r2SCAN+rVV10 predicts that the band of the Hf-O stretch of OH bonded to two Hf (mixed with the bend of OH bonded to two Hf; the higher in wavenumber of 2 such; one mode per cell) at the reacting site after the step O-H* + HfBr4 → O-HfBr3* + HBr on hydroxylated m-HfO2(-111) (2.3 terminal OH and 2.3 μ-OH per nm²) (1.3 nm² cell) (remark: the product may have lower forms; less sure, as it couples to atoms that were held) has a share of the named motion in the band of 44 %.

RPBE//r2SCAN+rVV10 predicts that the reaction (O)2Ta(NMe2)3* + H2O → (O)2Ta(NMe2)2(OH)* + HNMe2 (co-reactant's ligand exchange; following O-H* + Ta(NMe2)5 → O-Ta(NMe2)4* + HNMe2 and then O-H* + O-Ta(NMe2)4* → (O)2Ta(NMe2)3* + HNMe2; the grafted Ta is bonded to two O of the surface) on amorphous SiO2 with 4.1 OH per nm² (1.45 nm² cell) (remark: r2SCAN+rVV10 missed its lab check on barriers; a higher saddle may lie on the way; one patch of a glass that a learned potential made) has an activation barrier (from the adsorbed state) of 0.67 eV, a transition-state energy (relative to the separated reactants) of 0.40 eV, a reverse barrier (from the adsorbed products) of 1.11 eV and an overall barrier (largest rise from any state to a later one, desorption included) of 0.67 eV.